Simulation summary

formula & system & method & remark & Gibbs energy change under standard-state conditions at 25 °C [kJ mol⁻¹] \\
\hline
the aqueous conversion of [VOF(OH)(H2O)3] (distorted octahedral, doublet) to [VOF(OH)(H2O)2] (trigonal bipyramidal, doublet) & balanced by liquid water & PBE0-D3(BJ)/SMD//B3LYP-D4 with no outer waters & not checked against measurements & -22.1 \\
aqueous conversion of [WO(C2O4)3]²⁻ (pentagonal bipyramidal, singlet, ligand bound by 6 carboxyl O) to [WO2(C2HO4)2(C2O4)]²⁻ (octahedral, singlet, ligand bound by 4 carboxyl O, protonated at carboxyl O ×2) & balanced by liquid water; ligand, in any protonation state: oxalate & r2SCAN-D4/SMD//B3LYP-D4 with no outer waters & not checked against measurements & 32.1 \\
the aqueous conversion of [Cu(NO3)3(H2O)2]⁻ (square pyramidal, doublet, ligand bound by 3 O) to [Cu(NO3)3(H2O)]⁻ (square pyramidal, doublet, ligand bound by 4 O) & balanced by liquid water; ligand, in any protonation state: nitrate & ωB97M-V/SMD//B3LYP-D4 with no outer waters & not checked against measurements & -2.2 \\
aqueous conversion of [Ce(C2H3O2)2(H2O)6]²⁺ (bicapped square antiprismatic, singlet, ligand bound by 4 carboxyl O) to [Ce(C2H3O2)2(H2O)7]²⁺ (capped square antiprismatic, singlet, ligand bound by 2 carboxyl O) & balanced by liquid water; ligand, in any protonation state: acetate & ωB97M-V/SMD//B3LYP-D4 with no outer waters & not checked against measurements & 23.0 \\